r²SCAN run on Al1 In1 O2 (R32, #155) finished: energy of formation = -2.3 eV/atom
r²SCAN, of the electrons alone, at long wavelengths run on In6 O12 W1 (R-3, #148) finished: refractive index = 2.198, birefringence = 0.063
HSE run on As8 Ge7 Se8 Si1 (Fdd2, #43) finished: calculated band gap = 2.2 eV
r²SCAN run on Ag3 Ge5 Sr2 (P-4m2, #115) finished: volume = 22 Å³/atom
GGA-PBE run on B2 Co1 Lu1 Mn1 (I-4m2, #119) finished: energy of formation = -0.5 eV/atom
r²SCAN, of the electrons alone, at long wavelengths run on Na1 Sb1 Sn1 Te3 (P3m1, #156) finished: birefringence = 1.633, refractive index = 4.480
r²SCAN+rVV10 run on Br1 I2 Lu1 (P-1, #2) finished: mean electron mass = 1.44 m_e
a switching path run on Tm2GeI2 (R-3m) finished: ideal switching field = 0.0 MV/cm
r²SCAN, from the optical spectrum run on Sr2Bi2CuO6 (I4/mmm) finished: plasma energy of the free electrons = 2.93 eV
vdW-DF3-opt2 run on TaAs2 (C2/m) finished: density = 10.16 g/cm³, energy above competing phases = -111 meV/atom, states at Fermi level = 0.08 per eV per atom; vs measured: density 10.34 g/cm³ (NbAs2 type, X-ray density, X-ray diffraction)
r²SCAN run on tetragonal TlS (I4/mcm, #140) finished: density = 7.34 g/cm³, energy above competing phases = 11 meV/atom, cohesive energy = 2.84 eV/atom; vs measured: density 7.61 g/cm³ (tetragonal)
isotropic Eliashberg theory in PBEsol run on Ca1 Ge2 Ni2 (I4/mmm, #139) finished: superconducting temperature by isotropic Eliashberg theory = 0.3 K
r²SCAN+U run on In1 Li1 Mo3 O8 (P3m1, #156) finished: volume = 11 Å³/atom
r²SCAN+rVV10, averaged at 300 K run on alpha-SnSe (Pnma, #62) finished: mean hole mass = 0.19 mₑ; vs measured: hole mass 0.15 m_e (orthorhombic, distorted NaCl)
r²SCAN+D4 run on Br1 Sc1 Te1 (P2₁/m, #11) finished: mean electron mass = 0.89 m_e
r²SCAN run on H1 Si1 Zr1 (Cmcm, #63) finished: energy of formation = -0.5 eV/atom
r²SCAN+rVV10 run on Be1 Si1 Sr1 (P-6m2, #187) finished: energy of formation = -0.3 eV/atom
HSE run on Na2BaUOS4 (P4/m) finished: calculated least direct gap = 1.61 eV
r²SCAN run on Fr2YAcS4 (P-3m1) finished: volume = 33 Å³/atom
r²SCAN run on B4 Na1 V1 (P6/mmm, #191) finished: phonon-limited resistivity at 300 K along the best direction in r2SCAN = 11.65 μΩ cm, ratio of the highest to the lowest resistivity by direction in r2SCAN = 6.37, phonon-limited resistivity at 77 K by Ziman's formula in r2SCAN = 0.44 μΩ cm, rise of the phonon-limited resistivity with temperature at 300 K = 0.56 % per K, Drude lifetime of the electrons at 300 K in r2SCAN = 67.6 fs, plasma energy in r2SCAN = 2.11 eV
r²SCAN run on Fe1 P4 Pt1 (P2₁/c, #14) finished: net moment = 0.0 μB/atom
r²SCAN run on Hf₂TlC MAX phase finished: net moment = 0.0 μB/atom
r²SCAN+rVV10 with independent particles and HSE06's gap, where absorption reaches 1 per μm run on B3 Be1 C2 K1 (P2₁2₁2₁, #19) (remark: 0.87 eV above the gap) finished: photon energy at which absorption reaches 1 per μm = 2.48 eV
r²SCAN run on B2 C2 Yb1 (P4/mbm, #127) (remark: the magnetic order is undecided) finished: net moment = 0.1 μB/atom